According to r²SCAN, B_Si in C54-TiSi₂ (remark: not checked against measurements) has a lowest principal value of the elastic dipole (positive if it expands the crystal) of -7.4 eV, a middle principal value of the elastic dipole (positive if it expands the crystal) of -4.6 eV and a highest principal value of the elastic dipole (positive if it expands the crystal) of -4.2 eV.

At the RPBE level, W on Ti's site next to a vacancy of Ti in α-Ti (P63/mmc) (in the lowest form on its migration path) (remark: a rival form or path lies close; the same calculation in PBEsol missed its lab check) shows a lowest principal value of the elastic dipole (positive if it expands the crystal) of -8.2 eV, a middle principal value of the elastic dipole (positive if it expands the crystal) of -6.6 eV and a highest principal value of the elastic dipole (positive if it expands the crystal) of -3.6 eV.

At the r²SCAN level, Fᵢ in cubic Y₂O₃ (in the energetically most favorable arrangement on its migration route) (remark: a rival form or path lies close; not checked against measurements) shows a lowest principal value of the elastic dipole (positive if it expands the crystal) (charge -1, Fermi level at the valence band top) of 4.0 eV, a middle principal value of the elastic dipole (positive if it expands the crystal) (charge -1, Fermi level at the valence band top) of 6.1 eV and a highest principal value of the elastic dipole (positive if it expands the crystal) (charge -1, Fermi level at the valence band top) of 6.1 eV.

According to DD-r²SCAN, the F_C–V_Si complex in 4H-SiC (most stable configuration of each charge state) (remark: not checked against measurements) has a lowest principal value of the elastic dipole (positive if it expands the crystal) (charge +1, Fermi level at the valence band top) of 1.7 eV, a middle principal value of the elastic dipole (positive if it expands the crystal) (charge +1, Fermi level at the valence band top) of 3.1 eV and a highest principal value of the elastic dipole (positive if it expands the crystal) (charge +1, Fermi level at the valence band top) of 8.2 eV.

At the DD-r²SCAN level, the V_N–Hᵢ complex in cubic BN (most stable configuration of each charge state) (remark: not checked against measurements) shows a lowest principal value of the elastic dipole (positive if it expands the crystal) (charge +1, Fermi level at the valence band top) of 1.6 eV, a middle principal value of the elastic dipole (positive if it expands the crystal) (charge +1, Fermi level at the valence band top) of 1.6 eV and a highest principal value of the elastic dipole (positive if it expands the crystal) (charge +1, Fermi level at the valence band top) of 13.6 eV.

According to DD-r²SCAN, the B_Si–Sb_Si complex in diamond cubic Si (most stable configuration of each charge state) has a lowest principal value of the elastic dipole (positive if it expands the crystal) (charge 0) of -4.0 eV, a middle principal value of the elastic dipole (positive if it expands the crystal) (charge 0) of -4.0 eV and a highest principal value of the elastic dipole (positive if it expands the crystal) (charge 0) of -2.5 eV.

At the HSE06 level, Cd_In in cubic In₂O₃ (most stable configuration of each charge state) (remark: not checked against measurements) shows a lowest principal value of the elastic dipole (positive if it expands the crystal) (charge -1, Fermi level at the valence band top) of 3.7 eV, a middle principal value of the elastic dipole (positive if it expands the crystal) (charge -1, Fermi level at the valence band top) of 4.9 eV and a highest principal value of the elastic dipole (positive if it expands the crystal) (charge -1, Fermi level at the valence band top) of 5.2 eV.

At the HSE06 level, Rh on Si's site in beta-Si3N4 (P63/m) (in its lowest form at each charge) (remark: the supercell may bias an open shell's anisotropy; not checked against measurements) shows a lowest principal value of the elastic dipole (positive if it expands the crystal) (charge 0) of 1.0 eV, a middle principal value of the elastic dipole (positive if it expands the crystal) (charge 0) of 9.6 eV and a highest principal value of the elastic dipole (positive if it expands the crystal) (charge 0) of 17.2 eV.